Computed values

Compound  System  Theory  Remark  Result
the reaction CH2N* → HCN* + H* on Co/Si-terminated CoSi(100)  -  optB88-vdW//rev-vdW-DF2  the same calculation in rev-vdW-DF2 missed its lab check  forward barrier Ea,fwd, referenced to the adsorbed reactant 1.01 eV
zinc-blende boron nitride  sodium atom occupying a boron lattice site, charge +1, 3 unpaired electrons, no free-carrier scattering, 1e20 defects/cm³  HSE06 (partly with r2SCAN force constants) + T-matrix and Boltzmann transport  the same calculation in r2SCAN missed its lab check on dopants that give free carriers; leaves out scattering by the defect's spin or reorientation; from a small supercell, whose images affect the defect strongly  mode-averaged phonon scattering rate at 3 THz due solely to defect-induced mass disorder 0.021 ns⁻¹; mode-averaged phonon scattering rate at 4 THz due solely to defect-induced mass disorder 0.070 ns⁻¹; mode-averaged phonon scattering rate at 6 THz due solely to defect-induced mass disorder 0.42 ns⁻¹; mode-averaged phonon scattering rate at 8 THz due solely to defect-induced mass disorder 1.7 ns⁻¹; mode-averaged phonon scattering rate at 12 THz due solely to defect-induced mass disorder 21 ns⁻¹; mode-averaged phonon scattering rate at 16 THz due solely to defect-induced mass disorder 61 ns⁻¹